Calculated properties

Crystal; Space group; System; Method; Remark; ΔE_sub [eV]
orthorhombic B5N4As; Imm2, orthorhombic; boron-site zinc (next to 3 N), 1 in 25; LDA; doubtful: it includes the strain energy of another functional's geometry; 2.31
stibnite Sb2S3; Pnma, orthorhombic; antimony-site silicon (3-fold site), 1 in 16; r2SCAN; doubtful: it includes the strain energy of another functional's geometry; 0.43